Calculated properties

PBE spin-spin tensor predicts that the NV⁻ center in diamond with Si at the cap and side sites under (+2, −2, −1.5)% strain has a fine-structure parameter D of 2904 MHz and a ZFS parameter E of 160 MHz. PBE (216 sites) gives VV⁰ in 3C-SiC with back Sn+Sn+Sn at (+0.4, −2, −2)% strain a fine-structure parameter D of 1072 MHz, a ZFS parameter E of 9.17 MHz, an isotropic hyperfine coupling of ¹³C at C1 of 88.2 MHz and a dipolar hf parameter b (¹³C, C1) of 18.8 MHz.